Calculations on the reaction PH3 → PH2* + H* on clean Ge(100)-p(2×2) with buckled dimers (1.28 nm² cell, gas at 10 Pa) with transition-state theory on rev-vdW-DF2//r2SCAN+rVV10 (remark: this method missed its lab check on sticking probabilities; a by-product's leaving isn't counted; a lower path may exist; the product can fall back, so it assumes a further step that takes 1 s) yield a log10 of net reaction events per site per second at 150 °C, disregarding competing reactions of 0.7, a log10 of net reaction events per site per second at 250 °C, disregarding competing reactions of -1.6, a log10 of net reaction events per site per second at 350 °C, disregarding competing reactions of -3.1 and a log10 of net reaction events per site per second at 450 °C, disregarding competing reactions of -4.2.
Calculations on the gas-phase reaction Zr(NEt2)4 + H2O → Zr(NEt2)3(OH) + HNEt2 with r2SCAN-D4//PBE0-D3(BJ) (remark: not checked against measurements; the reactants first form a complex; the barrier from the reactants' complex may be much higher) yield a ΔH‡ (298 K), one step, relative to separated reactants of -27.0 kJ mol⁻¹.
With r2SCAN+rVV10, we obtain for a Si atom (bonded to 3 C and Cl) of intact adsorbed SiMe3Cl on clean (101̄0)-oriented AlN surface (coverage 1.08 per nm²) (remark: at best metastable, as a reacted form is lower) a minimum bond distance r_min(Si–C) of 1.85 angstrom, a Si-C bond length (max) of 1.86 angstrom, a r(Si-Cl) of 2.17 angstrom and a height along the surface normal, measured from the adsorbate-free slab's topmost heavy atom of 3.5 angstrom.
Calculations on vacancy-trapped oxygen in gold in Fm3̄m (vacancies in equilibrium, under 1 bar of O2, if no compound forms) with RPBE on rescaled r2SCAN geometries (remark: not checked against measurements) yield a common logarithm of the equilibrium O-to-host atom ratio in solid solution at 100 °C of -22.6, a common logarithm of the equilibrium O-to-host atom ratio in solid solution at 400 °C of -14.0 and a common logarithm of the equilibrium O-to-host atom ratio in solid solution at 800 °C of -9.9.
Calculations on an isolated pair of neutral S and Mn atoms (lowest electronic state found, head-on collision, by centre-of-mass energy) with scalar-relativistic r2SCAN (remark: not checked against measurements) yield a classical turning point at 1000 eV of 0.4656 angstrom and a classical turning point at 3000 eV of 0.3083 angstrom.
Calculations on substitutional Mn at a lattice site 4.0 Å below the stepped Mo(321) surface with rev-vdW-DF2 (remark: its moment differs between functionals, so its structure may too) yield a change in the slab's magnetic moment of 2.1 μB.
With r2SCAN-D4/SMD//B3LYP-D4, we obtain for Ga–N hydrolysis (cluster: Ga(OH)₂(H₂O)-NH₂, model for: GaN, reagent and solvent: water) (3 further explicit waters, in pure water, hydrolysis) (remark: this method missed its lab check; the metal has fewer neighbors than in many solids, so may react far more easily than its film; the metal may hold too few waters; ωB97M-V's barriers on metals are below measured ones) an effective activation Gibbs energy at 25 °C (maximum rise above the lowest preceding minimum, reactants included) of 39.7 kJ mol⁻¹ and a lg(k/s⁻¹) per bond from Eyring theory in pure H2O at 25 °C of 5.8.
Calculations on a Zn atom (bonded to 5 O; 2.65 Å from the defect) at an O vacancy holding one H (charge +1; as H on metal; the missing O was bonded to 1 Ga and 2 Zn; nearest metals Ga at 1.8 Å, Zn at 1.9 Å, Zn at 2.3 Å, Zn at 2.6 Å and Ga at 3.3 Å) in In-Ga-Zn oxide (amorphous, 1:3:6 metal atomic ratio) with HSE06 on r2SCAN geometries (remark: such values missed their lab check; a learned potential made the glass) yield a ⁶⁷Zn quadrupolar coupling constant C_Q of 23.7 MHz.
Calculations on the reaction O-H* + Hf(OtBu)4 → O-Hf(OtBu)3* + tBuOH (Hf(OtBu)4 = tetrakis(tert-butoxo)hafnium) at a full inhibitor layer of bis(dimethylamino)dimethylsilane (bound by SiMe2(NMe2)2 + H* → SiC4H12N* + C2H7N; 1.7 per nm²) on amorphous HfO₂ with 6.7 OH/nm² (1.19 nm² cell) with HSE06-D3(BJ)//r2SCAN+rVV10 (remark: not checked against measurements; a higher saddle may lie on the way; a surface atom is drawn up, over an unknown barrier; an unconfirmed saddle; crowded by its periodic images; one patch of a glass that a learned potential made) yield a barrier height measured from the adsorbed state of 1.74 eV.
With r2SCAN + harmonic transition-state theory, we obtain for an O vacancy near the interface of amorphous Al2O3 on amorphous InGaZnO4 (1.2 Å into the amorphous Al2O3 from interface 1, total charge +1, reaction: H in the O vacancy → the vacancy + H on a nearby anion) (remark: one path at one site in one model; the products have a lower arrangement; only H's modes are counted; no tunnelling; not checked against measurements) a KIE (k_H/k_D) of the reverse reaction at 125 °C of 4.7 and a KIE (k_H/k_D) of the reverse reaction at 400 °C of 2.7.
Calculations on aniline adsorbed on Ru(0001) with a (2×2) overlayer of 0.25 ML O in hcp hollow sites (1.01 nm² cell, gas at 10 Pa) with transition-state theory on r2SCAN+rVV10 (remark: not checked against measurements) yield a log₁₀ of the equilibrium fractional surface coverage of the undissociated molecule at 250 °C, reactions excluded of 0.0.
With ωB97M-V//ωB97X-D3(BJ), we obtain for the gas-phase reaction C6H5NH2 + SiH(OSiH3)3 → H2 + Si(OSiH3)3(NHC6H5) (second reactant: a molecular model of a hydride; surface modeled: silica) (remark: not checked against measurements) an enthalpic barrier at 298 K from infinitely separated reactants along the singlet reaction path of 138.4 kJ mol⁻¹.
Calculations on an O atom (bonded to 2 In and 2 Zn; 3.80 Å from the defect) at an O vacancy (charge +2; the missing O was bonded to 3 In and 1 Zn; nearest metals Zn at 2.5 Å, In at 2.6 Å, In at 2.7 Å, In at 2.7 Å and In at 3.0 Å) in a-InZnO (In:Zn = 5:1) with DFT (r2SCAN) (remark: not checked against measurements; a learned potential made the glass; without the cell's charged background, about 0.2 eV higher per unit of positive charge; with the core hole its sign may differ) yield an initial-state O 1s core-level binding energy shift relative to the O average in the defect-free film of 0.45 eV and an initial-state contribution to the O 1s binding energy shift, referenced to the same atom with no defect present of 0.12 eV.
With r2SCAN + transition-state theory with a kT/h prefactor, we obtain for V_O defect in the interface region of a-SiO₂ on a-InGaZnO₄, interface model 2 (6.4 Å into the amorphous InGaZnO4 from interface 2, total charge +1, reaction: H in the O vacancy → the vacancy + H on a nearby anion) (remark: one path at one site in one model; not checked against measurements) a log10 of the ZPE-corrected forward rate constant in s⁻¹ at 125 °C of -9.8, a log10 of the ZPE-corrected forward rate constant in s⁻¹ at 400 °C of -0.3, a base-10 logarithm of the reverse rate constant (s⁻¹) including zero-point energy at 125 °C of -1.5 and a base-10 logarithm of the reverse rate constant (s⁻¹) including zero-point energy at 400 °C of 4.6.
Calculations on an O atom (bonded to 2 Ga and 1 Zn; 3.63 Å from the defect) at an O vacancy holding two H (charge +2; as one H on metal and a hydroxyl; the missing O was bonded to 2 In and 1 Ga; nearest metals Ga at 1.9 Å, In at 2.1 Å, In at 2.2 Å, Ga at 3.2 Å and Ga at 3.2 Å) in In-Ga-Zn oxide (amorphous, 1:3:2 metal atomic ratio) with LAK on r2SCAN geometries (remark: such values missed their lab check; a learned potential made the glass) yield a nuclear quadrupole coupling constant C_Q of ¹⁷O of 3.92 MHz.
With transition-state theory on HSE06-D3(BJ)//r2SCAN+rVV10, we obtain for the reaction [C5H7O2]* + MoCl5 → Cl* + [C5H7O2]MoCl4* at a full inhibitor layer of acetylacetone (enol) (bound by Hacac + OH* → C5H7O2* + H2O; 3.1 per nm²), less one molecule per cell, on amorphous Ta₂O₅ with 4.7 OH/nm² (1.27 nm² cell, gas at 10 Pa) (remark: not checked against measurements; one patch of a glass that a learned potential made; the slab has a lower form; with estimated vibrations) a log10 of the first-order rate constant for reaction of the adsorbed species, in s⁻¹, at 400 °C of 2.0.